First-principles data

DFT (PBEsol) run on monoclinic Cu2GeTe3 (copper germanium telluride) (space group Cm) finished: average volume per atom = 26 A^3/atom
DFT (PBEsol) run on tetragonal Ti3Ag (space group P4/nmm), (100)-oriented surface, film 7.2 angstroms in thickness (remark: doubtful: the cells may differ in a second way, such as a distortion that only some of them made, so their differences needn't come from the stated change) finished: E_surf = 1.9 J/m2
DFT (PBEsol) run on BaSr2Ag6 (space group P6/mmm), (10-10) surface, 7.1 Å film finished: near-Fermi-level density of states (DOS, window half-width ≈ 0.2 eV) = 0.360 states/eV per atom
DFT (PBEsol) run on trigonal NaSr2Ta3O9 (space group P-3m1), neutral vacant Ta site (site 2 of 2), supercell of 30 atoms finished: mean outward relaxation of the nearest neighbours around the defect = 0.105 angstrom, max. displacement of host atoms = 0.401 angstrom